the aqueous cleavage of the Al-N bond of AlCl2(H2O)-NH2 (a cluster model of AlN) by water, 3 further explicit waters, in pure water, hydrolysis; DLPNO-CCSD(T)/CBS//B3LYP-D4 plus ωB97M-V/SMD solvation (remark: this method missed its lab check; includes the metal's uptake of water; the metal may hold too few waters); free energy of the pre-reaction complex with respect to the isolated reactants at 25 °C 2.7 kJ mol⁻¹; ΔG(separated reactants → TS) at 25 °C for Al–N rupture 36.6 kJ mol⁻¹; Gibbs free energy of the product complex relative to the separated reactants at 25 °C -14.4 kJ mol⁻¹
aqueous reaction in which a water molecule, assisted by NH3, cleaves the Si-H bond of SiF3-H, 3 further explicit waters, etchant at 1 mol/L, associative path; ωB97M-V/SMD//B3LYP-D4 (remark: this method missed its lab check); free energy of the pre-reaction complex with respect to the isolated reactants at 25 °C 33.0 kJ mol⁻¹; free energy of intermediate 1 (adduct) at 25 °C with respect to the separated reactants -42.5 kJ mol⁻¹; Gibbs free energy of TS2 (Si–O bond formation) relative to the separated reactants at 25 °C -5.6 kJ mol⁻¹; ΔG(separated reactants → adduct Int2) at 25 °C -9.4 kJ mol⁻¹; Gibbs energy of the third transition state relative to the separated reactants (Si-H breaks and 3 H transfers, 25 °C) 49.7 kJ/mol; Gibbs free energy of the product complex relative to the separated reactants at 25 °C -125.3 kJ mol⁻¹
acid hydrolysis of the Si–O bond in the SiO2 cluster model Si(OH)3-OSiH3 by aqueous H3O⁺, 4 further explicit waters, etchant at 1 mol/L, associative path; LC-ωPBE-D3(BJ)/SMD//B3LYP-D4 (remark: this method missed its lab check; probably too high, as the hydronium must stay beside the bond); free energy of the pre-reaction complex with respect to the isolated reactants at 25 °C 27.9 kJ mol⁻¹; free energy of intermediate 1 (adduct) at 25 °C with respect to the separated reactants 64.2 kJ mol⁻¹; ΔG(separated reactants → adduct Int2) at 25 °C 81.5 kJ mol⁻¹; ΔG of TS3 vs. separated reactants (Si-O bond breaking, 2 H transfers, 25 °C) 82.1 kJ mol⁻¹; Gibbs free energy of the product complex relative to the separated reactants at 25 °C 44.4 kJ mol⁻¹
water-induced Ta–O bond scission in aqueous TaO(OH)2-OTaO(OH)2 (a molecular model of Ta2O5), 3 further explicit waters, in pure water, hydrolysis; PBE0-D3(BJ)/SMD//B3LYP-D4 (remark: this method missed its lab check; includes the metal's uptake of water; the metal may hold too few waters; forms with a further bridge, which can be much lower, were left out); free energy of the pre-reaction complex with respect to the isolated reactants at 25 °C -68.5 kJ mol⁻¹; Gibbs energy of the transition state relative to the separated reactants (Ta-O breaking and H transfer, 25 °C) -16.5 kJ mol⁻¹
acid hydrolysis of the Sn–O bond in the SnO2 cluster model Sn(OH)2F-OSn(OH)3 by aqueous H3O⁺, 3 further explicit waters, etchant at 1 mol/L, hydrolysis; ωB97M-V/SMD//B3LYP-D4 (remark: this method missed its lab check; includes the metal's uptake of water; the metal may hold too few waters; forms with a further bridge, which can be much lower, were left out); free energy of the pre-reaction complex with respect to the isolated reactants at 25 °C -110.9 kJ mol⁻¹; ΔG(separated reactants → TS) at 25 °C for Sn–O rupture -60.4 kJ mol⁻¹
OH⁻-mediated Si–N bond breaking in the SiF3-NHSiH3 cluster model of silicon nitride in water, 4 further explicit waters, etchant at 1 mol/L, associative path; PBE0-D3(BJ)/SMD//B3LYP-D4 (remark: this method missed its lab check); free energy of the pre-reaction complex with respect to the isolated reactants at 25 °C 5.1 kJ mol⁻¹; free energy of intermediate 1 (adduct) at 25 °C with respect to the separated reactants -67.4 kJ mol⁻¹; G(TS2) − G(separated reactants) for H transfer at 25 °C -17.3 kJ mol⁻¹; ΔG(separated reactants → adduct Int2) at 25 °C -23.3 kJ mol⁻¹; Gibbs free energy of the third intermediate (adduct) relative to the separated reactants at 25 °C -31.8 kJ mol⁻¹; Gibbs free energy of the product complex relative to the separated reactants at 25 °C -88.4 kJ mol⁻¹
aqueous oxidation of the Ge-Ge bond of Ge(OGeH3)3-GeH3 (a cluster model of germanium under its native oxide) by peracetic acid, 3 further explicit waters, etchant at 1 mol/L, multistep oxidation; ωB97M-V/C-PCM//B3LYP-D4 (remark: this method missed its lab check); free energy of the pre-reaction complex with respect to the isolated reactants at 25 °C 41.4 kJ mol⁻¹; Gibbs energy of the addition intermediate at 25 °C measured from the isolated reactants 40.5 kJ mol⁻¹; ΔG(TS2) vs. separated reactants (Ge–O forming, Ge–Ge and O–O breaking, 2 H transfers, 25 °C) 119.4 kJ mol⁻¹; Gibbs free energy of the product complex relative to the separated reactants at 25 °C -332.8 kJ mol⁻¹
oxidation by aqueous H2O2 of the Si–H bond in SiGe modeled as a Si(GeH3)(SiH3)2–H cluster, 3 further explicit waters, etchant at 1 mol/L, multistep oxidation; PBE0-D3(BJ)/SMD//B3LYP-D4 (remark: this method missed its lab check); free energy of the pre-reaction complex with respect to the isolated reactants at 25 °C 30.3 kJ mol⁻¹; Gibbs energy of the addition intermediate at 25 °C measured from the isolated reactants 100.0 kJ mol⁻¹; TS2 free energy at 25 °C referenced to infinitely separated reactants (H-O bond making, Si-H and O-O bond breaking) 131.7 kJ mol⁻¹; Gibbs free energy of the product complex relative to the separated reactants at 25 °C -378.6 kJ mol⁻¹
water-induced rupture of the Ge–Ge bond in the model germanium cluster GeH2(OH)-GeH3 with the aid of H3PO4 in aqueous medium, 3 further explicit waters, etchant at 1 mol/L, direct path with no adduct; PBE0-D3(BJ)/SMD//B3LYP-D4 (remark: this method missed its lab check); free energy of the pre-reaction complex with respect to the isolated reactants at 25 °C 8.7 kJ mol⁻¹; ΔG‡ relative to separated reactants at 25 °C (TS1: Ge–O forming, Ge–Ge breaking, H transfer) 149.1 kJ mol⁻¹; intermediate free energy referenced to the free reactants (bond broken, entering group bonded to the centre, 25 °C) 128.2 kJ mol⁻¹; G(TS2) − G(separated reactants) for H transfer at 25 °C 129.6 kJ mol⁻¹; Gibbs free energy of the product complex relative to the separated reactants at 25 °C 19.6 kJ mol⁻¹
Si–Ge bond cleavage in SiH2(GeH3)-GeH3 (a cluster model of SiGe) by F⁻ in aqueous solution, no further explicit waters, etchant at 1 mol/L, associative path; PBE0-D3(BJ)/SMD//B3LYP-D4 (remark: this method missed its lab check; with so few waters the separated reactants lie too high, so the etchant seems too reactive); free energy of the pre-reaction complex with respect to the isolated reactants at 25 °C 16.7 kJ mol⁻¹; Gibbs energy of the addition intermediate at 25 °C measured from the isolated reactants -31.8 kJ mol⁻¹; Gibbs free energy of the product complex relative to the separated reactants at 25 °C -6.1 kJ mol⁻¹
the aqueous cleavage of the Hf-O bond of Hf(OH)F2-OHf(OH)3 (a cluster model of HfO2) by HCl, 3 further explicit waters, etchant at 1 mol/L, its parts already together, a path on which the metal first binds the new group; r2SCAN-D4/SMD//B3LYP-D4 (remark: this method missed its lab check; includes the metal's uptake of water; the metal may hold too few waters; forms with a further bridge, which can be much lower, were left out); free energy of the pre-reaction complex with respect to the isolated reactants at 25 °C -112.9 kJ mol⁻¹; ΔG of TS1 for Hf-Cl bond formation at 25 °C with respect to the separate reactants -93.1 kJ mol⁻¹; relative free energy of the pre-cleavage intermediate carrying a new non-aqua ligand on the metal (25 °C, sum of isolated reactants set to zero) -142.5 kJ mol⁻¹; ΔG‡(TS2) with respect to the separated reactants for Hf–O bond scission at 25 °C -80.6 kJ mol⁻¹; Gibbs free energy of the product complex relative to the separated reactants at 25 °C -100.1 kJ mol⁻¹
the aqueous oxidation of the Ge-H bond of Ge(GeH3)3-H (a cluster model of germanium) by H2O2 with HF, 3 further explicit waters, etchant at 1 mol/L, its parts already together, one-step oxidation; PBE0-D3(BJ)/SMD//B3LYP-D4 (remark: this method missed its lab check); free energy of the pre-reaction complex with respect to the isolated reactants at 25 °C 20.0 kJ mol⁻¹; free-energy barrier relative to infinitely separated reactants, Ge-O forms, H-O forms, Ge-H breaks, O-O breaks, H transfer, 25 °C 108.6 kJ mol⁻¹; Gibbs free energy of the product complex relative to the separated reactants at 25 °C -339.6 kJ mol⁻¹